Within r2SCAN meta-GGA, Ba₇HfB₆O₁₈ [R3̄] is found to have an E_form of -3.1 eV/atom.
Within r2SCAN shifted to the HSE06 gap, β-K2SO4-type K₂SeO₄ is found to have a refractive index along the a axis at 589 nm of 1.62, a n (E ∥ b, λ = 589 nm) of 1.61 and an index of refraction for c-polarized light (589 nm) of 1.61. Experiment gives it a refractive index of 1.5352 (at 589 nm, least principal value) and a refractive index of 1.539 (orthorhombic, at 589 nm, middle principal value, 298 K).
Within r2SCAN meta-GGA, calcium vanadium nitride (Ca₃VN₃) [Cmcm] is found to have a bulk-to-shear modulus ratio of 1.72, a P-wave velocity V_P of 7.24 km/s, a shear wave velocity of 4.14 km/s, a v_m of 4.60 km/s, a Debye temperature of 545 K and a minimum lattice thermal conductivity of 1.4 W/(m·K).
Within HSE06 hybrid DFT, Mg₂Pd₉Sn intermetallic [P4/mmm] is found to have a calculated electronic band gap of 0.0 eV.
Within r2SCAN meta-GGA, calcium hafnium zirconium phosphide (Ca₃Hf₂ZrP₆) [C2/m] is found to have an interband contribution to ε_2 at 3 eV of 5.9 and an interband contribution to ε_2 at 5 eV of 9.9.
manganese scandium oxide (MnSc₂O₄) [Fd3̄m] was studied in r2SCAN+U, where its electron band mass equals 1.00 m₀.
Sc₃Rh₄Bi intermetallic [R3̄m] was studied in r2SCAN meta-GGA, where its avg. Bader vol. (Sc) equals 10.0 Å^3, its avg. Bader vol. (Rh) equals 21.1 Å^3 and its avg. Bader vol. (Bi) equals 22.3 Å^3.
ZrGaAl₆ intermetallic [Cmmm] was studied in r2SCAN meta-GGA, where its avg. Bader vol. (Zr) equals 16.4 Å^3, its avg. Bader vol. (Ga) equals 20.4 Å^3 and its avg. Bader vol. (Al) equals 16.5 Å^3.
Nb₃Ag₂TeSe₆ [Amm2] was studied in r2SCAN meta-GGA, where its interband contribution to ε_2 at 3 eV equals 11 and its interband contribution to ε_2 at 5 eV equals 11.
Within r2SCAN meta-GGA, Ba₂ZnIn₃Al₄ intermetallic [P4̄m2] is found to have an interband contribution to ε_2 at 0.5 eV of 53, an interband contribution to ε_2 at 0.75 eV of 27, an interband contribution to ε_2 at 1 eV of 19, an interband contribution to ε_2 at 1.25 eV of 17, an interband contribution to ε_2 at 1.5 eV of 21 and an interband contribution to ε_2 at 2 eV of 30.
La4ScTe7 [Cm] was studied in r2SCAN+rVV10, where its density of electronic states at ε_F equals 0.19 per eV per atom.
Within r2SCAN+rVV10, Ce₃Br₇Cl [P3m1] is found to have a calculated insulating-spin bandgap of 4.34 eV.
yttrium iron aluminum carbide (Y₂FeAlC) [P4/mmm] was studied in r2SCAN meta-GGA, where its Fe–C nearest-neighbor distance equals 1.88 Å, its Y–C nearest-neighbor distance equals 2.50 Å and its Y–Al nearest-neighbor distance equals 3.13 Å.
Within r2SCAN meta-GGA, BaPbS₂O₈ [Pmc2₁] is found to have a S–O nearest-neighbor distance of 1.46 Å, a Pb–O nearest-neighbor distance of 2.67 Å and a Ba–O nearest-neighbor distance of 2.73 Å.
RhPtSn₂ intermetallic [P3̄m1] was studied in r2SCAN meta-GGA, where its average Bader charge of Rh equals -0.65 e, its average Bader charge of Pt equals -0.99 e and its average Bader charge of Sn equals 0.82 e.
Within r2SCAN+rVV10, aluminum tin selenide (Al₂SnSe₄) [Cccm] is found to have a n(Al 3p) per atom summed over filled states of 1.7, a n(Sn 5s) per atom summed over filled states of 1.9, a DOS-weighted average of E − E_VBM over occupied Sn 5s states of -5.38 eV, a n(Sn 5p) per atom summed over filled states of 1.5, a n(Se 4p) per atom summed over filled states of 4.6 and a DOS-weighted average of E − E_VBM over occupied Se 4p states of -2.35 eV.